Crystal & System & Functional & Remark & Initial-state chemical shift of the Ga 1s binding energy from its mean in the defect-free film [eV] & Initial-state Ga 1s core-level binding energy shift relative to the same atom in the defect-free structure [eV] \\
\hline
amorphous phase of In-Ga-Zn-O with 2:1:1 cation stoichiometry & Ga atom (bonded to 5 O; to 4 O without the defect; 3.65 Å from the defect) at an O vacancy holding one H (charge +1; as H on metal; the missing O was bonded to 1 In, 1 Ga and 2 Zn; nearest metals In at 1.9 Å, Zn at 2.0 Å, Zn at 2.1 Å, Ga at 2.2 Å and Ga at 3.6 Å) & r2SCAN & not checked against measurements; a learned potential made the glass; without the cell's charged background, about 0.2 eV higher per unit of positive charge; with the core hole its sign may differ & 0.21 & 0.31 \\
a-InGaZnO4 obtained at a quenching rate of 3 K ps⁻¹ & Ga atom (neighbours O at 1.82, 1.85 and 1.85 Å; H at 1.66 Å; nearest metal Zn at 3.02 Å; 1.66 Å from the defect) at an O vacancy holding two H (charge +2; as one H on metal and a hydroxyl; the missing O was bonded to 1 In, 1 Ga and 1 Zn; nearest metals In at 2.0 Å, Ga at 2.0 Å, Zn at 2.5 Å, Zn at 2.9 Å and Ga at 2.9 Å) & r2SCAN & not checked against measurements; a learned potential made the glass; without the cell's charged background, about 0.2 eV higher per unit of positive charge; with the core hole its sign may differ & 0.62 & 0.42 \\
amorphous In-Ga oxide (In:Ga = 1:5) & Ga atom (bonded to 5 O; 2.82 Å from the defect) at interstitial H (charge -1; as H on metal; nearest metals Ga at 1.7 Å, Ga at 1.8 Å, Ga at 2.3 Å, Ga at 2.8 Å and In at 3.3 Å) & r2SCAN & not checked against measurements; a learned potential made the glass; usually not the lowest form at this charge; without the cell's charged background, about 0.2 eV higher per unit of positive charge; with the core hole its sign may differ & -0.27 & -0.03 \\
amorphous phase of In-Ga-Zn-O with 1:2:1 cation stoichiometry & Ga atom (bonded to 5 O; 3.95 Å from the defect) at interstitial H (charge +1; as a hydroxyl; nearest metals Zn at 2.4 Å, In at 2.6 Å, In at 2.6 Å, Ga at 2.9 Å and Ga at 3.0 Å) & r2SCAN & not checked against measurements; a learned potential made the glass; without the cell's charged background, about 0.2 eV higher per unit of positive charge; with the core hole its sign may differ & 0.14 & -0.07 \\
amorphous phase of In-Ga-Zn-O with 3:1:1 cation stoichiometry & Ga atom (with a share of the trapped electrons; neighbours O at 1.85, 1.85, 1.89 and 1.91 Å; nearest metal In at 2.95 Å; 2.2 Å from the defect) at an O vacancy (charge 0; the missing O was bonded to 3 In and 1 Ga; nearest metals In at 2.1 Å, In at 2.1 Å, Ga at 2.2 Å, In at 2.4 Å and In at 2.6 Å) & r2SCAN & not checked against measurements; a learned potential made the glass; it may ionize in a larger cell; with the core hole its sign may differ & 0.69 & 0.60 \\
amorphous indium gallium oxide with an atomic In:Ga ratio of 1:1 & Ga atom (bonded to 4 O; to 5 O without the defect; 3.30 Å from the defect) at interstitial H (charge -1; as a hydroxyl; nearest metals Ga at 2.5 Å, In at 2.7 Å, Ga at 2.8 Å, In at 3.1 Å and Ga at 3.3 Å) & r2SCAN & not checked against measurements; a learned potential made the glass; it may ionize in a larger cell; metals trap two of the electrons, and in HSE06 such forms are almost never as stable as charge +1; includes a lasting rearrangement of the glass; without the cell's charged background, about 0.2 eV higher per unit of positive charge; with the core hole its sign may differ & -0.04 & 0.23 \\
amorphous phase of In-Ga-Zn-O with 3:1:2 cation stoichiometry & Ga atom (bonded to 4 O; 3.14 Å from the defect) at an O vacancy (charge 0; the missing O was bonded to 2 In and 1 Ga; nearest metals In at 1.5 Å, In at 1.6 Å, Ga at 2.9 Å, Ga at 3.1 Å and In at 3.4 Å) & r2SCAN & not checked against measurements; a learned potential made the glass; it may ionize in a larger cell; includes a lasting rearrangement of the glass; with the core hole its sign may differ & -0.09 & 0.13 \\
amorphous phase of In-Ga-Zn-O with 1:4:1 cation stoichiometry & Ga atom (neighbours O at 1.83, 1.84, 1.87 and 1.90 Å; nearest metal Ga at 2.87 Å; 2.75 Å from the defect) at interstitial H (charge +1; as a hydroxyl; nearest metals Ga at 2.5 Å, In at 2.7 Å, Ga at 2.8 Å, In at 3.1 Å and Ga at 3.2 Å) & r2SCAN & not checked against measurements; a learned potential made the glass; without the cell's charged background, about 0.2 eV higher per unit of positive charge; with the core hole its sign may differ & 0.08 & 0.45 \\
amorphous phase of In-Ga-Zn-O with 2:3:1 cation stoichiometry & Ga atom (with a share of the trapped electrons; neighbours O at 1.88, 1.98 and 2.01 Å; nearest metal In at 2.75 Å; 2.5 Å from the defect) at interstitial H (charge -1; as a hydroxyl; nearest metals Ga at 2.5 Å, Ga at 2.7 Å, In at 2.8 Å, In at 3.0 Å and Ga at 3.2 Å) & r2SCAN & not checked against measurements; a learned potential made the glass; it may ionize in a larger cell; metals trap two of the electrons, and in HSE06 such forms are almost never as stable as charge +1; without the cell's charged background, about 0.2 eV higher per unit of positive charge; with the core hole its sign may differ & -0.01 & -0.33 \\
amorphous In-Ga oxide (In:Ga = 1:2) & Ga atom (bonded to 5 O; 3.77 Å from the defect) at an O vacancy holding one H (charge +1; as H on metal; the missing O was bonded to 4 Ga; nearest metals Ga at 1.8 Å, Ga at 2.0 Å, Ga at 2.2 Å, Ga at 2.2 Å and Ga at 3.3 Å) & r2SCAN & not checked against measurements; a learned potential made the glass; without the cell's charged background, about 0.2 eV higher per unit of positive charge; with the core hole its sign may differ & 0.02 & 0.04 \\
amorphous gallium zinc oxide with an atomic Ga:Zn ratio of 5:1 & Ga atom (bonded to 4 O; 2.32 Å from the defect) at an O vacancy holding one H (charge +1; as H on metal; the missing O was bonded to 3 Ga; nearest metals Ga at 2.0 Å, Ga at 2.4 Å, Ga at 2.5 Å, Ga at 3.1 Å and Zn at 3.5 Å) & r2SCAN & not checked against measurements; a learned potential made the glass; without the cell's charged background, about 0.2 eV higher per unit of positive charge; with the core hole its sign may differ & 0.15 & 0.17 \\
amorphous phase of In-Ga-Zn-O with 4:1:1 cation stoichiometry & Ga atom (bonded to 5 O; 3.96 Å from the defect) at an O vacancy (charge +2; the missing O was bonded to 2 In and 2 Zn; nearest metals In at 2.0 Å, Zn at 2.4 Å, In at 2.7 Å, Zn at 2.8 Å and In at 3.4 Å) & r2SCAN & not checked against measurements; a learned potential made the glass; includes a lasting rearrangement of the glass; without the cell's charged background, about 0.2 eV higher per unit of positive charge; with the core hole its sign may differ & 0.09 & 0.01 \\
amorphous phase of In-Ga-Zn-O with 2:1:3 cation stoichiometry & Ga atom (bonded to 5 O; to 4 O without the defect; 2.77 Å from the defect) at interstitial H (charge +1; as a hydroxyl; nearest metals Zn at 2.3 Å, Zn at 2.3 Å, Zn at 2.7 Å, Zn at 2.7 Å and Ga at 2.8 Å) & r2SCAN & not checked against measurements; a learned potential made the glass; without the cell's charged background, about 0.2 eV higher per unit of positive charge; with the core hole its sign may differ & -0.43 & -0.25 \\
amorphous gallium zinc oxide with an atomic Ga:Zn ratio of 1:2 & Ga atom (bonded to 4 O and 1 H; to 5 O without the defect; 1.85 Å from the defect) at an O vacancy holding two H (charge +2; as one H on metal and a hydroxyl; the missing O was bonded to 1 Ga and 3 Zn; nearest metals Ga at 1.9 Å, Zn at 1.9 Å, Zn at 2.1 Å, Zn at 2.8 Å and Zn at 3.3 Å) & r2SCAN & not checked against measurements; a learned potential made the glass; without the cell's charged background, about 0.2 eV higher per unit of positive charge; with the core hole its sign may differ & 0.42 & 0.27 \\
amorphous Ga2O3 & Ga atom (bonded to 5 O; 2.79 Å from the defect) at interstitial H (charge +1; as a hydroxyl; nearest metals Ga at 2.5 Å, Ga at 2.7 Å, Ga at 2.8 Å, Ga at 2.8 Å and Ga at 2.8 Å) & r2SCAN & not checked against measurements; a learned potential made the glass; without the cell's charged background, about 0.2 eV higher per unit of positive charge; with the core hole its sign may differ & 0.05 & 0.22 \\
amorphous In-Ga-Zn oxide (In:Ga:Zn = 1:1:4) & Ga atom (bonded to 4 O; 3.14 Å from the defect) at an O vacancy (charge 0; the missing O was bonded to 2 Ga and 1 Zn; nearest metals Ga at 1.4 Å, Ga at 1.6 Å, Zn at 1.7 Å, Ga at 3.1 Å and Ga at 3.5 Å) & r2SCAN & not checked against measurements; a learned potential made the glass; with the core hole its sign may differ & -0.07 & 0.12 \\
amorphous phase of In-Ga-Zn-O with 1:3:2 cation stoichiometry & Ga atom (bonded to 4 O; 3.20 Å from the defect) at an O vacancy holding one H (charge +1; as H on metal; the missing O was bonded to 2 Ga and 1 Zn; nearest metals Ga at 2.0 Å, Ga at 2.0 Å, Zn at 2.9 Å, Ga at 3.2 Å and Ga at 3.3 Å) & r2SCAN & not checked against measurements; a learned potential made the glass; without the cell's charged background, about 0.2 eV higher per unit of positive charge; with the core hole its sign may differ & -0.16 & -0.11 \\
amorphous phase of In-Ga-Zn-O with 1:1:2 cation stoichiometry & Ga atom (bonded to 4 O; 3.20 Å from the defect) at interstitial H (charge -1; as a hydroxyl; nearest metals Zn at 2.4 Å, Ga at 2.6 Å, Ga at 2.7 Å, Zn at 3.0 Å and Ga at 3.0 Å) & r2SCAN & not checked against measurements; a learned potential made the glass; metals trap two of the electrons, and in HSE06 such forms are almost never as stable as charge +1; without the cell's charged background, about 0.2 eV higher per unit of positive charge; with the core hole its sign may differ & -0.26 & 0.02 \\
amorphous In-Ga-Zn oxide (In:Ga:Zn = 4:2:3) & Ga atom (bonded to 5 O; 3.66 Å from the defect) at an O vacancy (charge +2; the missing O was bonded to 3 In; nearest metals In at 2.3 Å, In at 2.4 Å, In at 2.7 Å, Ga at 3.0 Å and Zn at 3.1 Å) & r2SCAN & not checked against measurements; a learned potential made the glass; includes a lasting rearrangement of the glass; without the cell's charged background, about 0.2 eV higher per unit of positive charge; with the core hole its sign may differ & 0.13 & 0.12 \\
amorphous In-Ga-Zn oxide (In:Ga:Zn = 1:3:6) & Ga atom (neighbours O at 1.85, 1.92 and 1.92 Å; H at 1.56 Å; nearest metal Zn at 2.82 Å; 1.56 Å from the defect) at an O vacancy holding one H (charge -1; as H on metal; the missing O was bonded to 1 Ga and 3 Zn; nearest metals Ga at 1.7 Å, Zn at 2.0 Å, Zn at 2.7 Å, Zn at 3.1 Å and Zn at 3.2 Å) & r2SCAN & not checked against measurements; a learned potential made the glass; it may ionize in a larger cell; metals trap two of the electrons, and in HSE06 such forms are almost never as stable as charge +1; without the cell's charged background, about 0.2 eV higher per unit of positive charge; with the core hole its sign may differ & 0.44 & 0.13 \\
amorphous phase of In-Ga-Zn-O with 10:1:1 cation stoichiometry & Ga atom (bonded to 4 O; 2.90 Å from the defect) at interstitial H (charge +1; as a hydroxyl; nearest metals In at 2.6 Å, In at 2.7 Å, In at 2.7 Å, Ga at 2.9 Å and In at 3.0 Å) & r2SCAN & not checked against measurements; a learned potential made the glass; without the cell's charged background, about 0.2 eV higher per unit of positive charge; with the core hole its sign may differ & 0.00 & 0.08 \\
amorphous gallium zinc oxide with an atomic Ga:Zn ratio of 2:1 & Ga atom (bonded to 4 O; 3.37 Å from the defect) at an O vacancy holding one H (charge +1; as H on metal; the missing O was bonded to 3 Ga; nearest metals Ga at 1.9 Å, Ga at 2.4 Å, Ga at 2.6 Å, Ga at 3.0 Å and Zn at 3.3 Å) & r2SCAN & not checked against measurements; a learned potential made the glass; includes a lasting rearrangement of the glass; without the cell's charged background, about 0.2 eV higher per unit of positive charge; with the core hole its sign may differ & 0.15 & 0.17 \\
amorphous phase of In-Ga-Zn-O with 2:1:2 cation stoichiometry & Ga atom (bonded to 4 O; 3.71 Å from the defect) at an O vacancy holding one H (charge +1; as H on metal; the missing O was bonded to 2 In, 1 Ga and 1 Zn; nearest metals Zn at 1.9 Å, In at 2.2 Å, Ga at 2.4 Å, In at 2.6 Å and Zn at 3.1 Å) & r2SCAN & not checked against measurements; a learned potential made the glass; without the cell's charged background, about 0.2 eV higher per unit of positive charge; with the core hole its sign may differ & -0.02 & 0.00 \\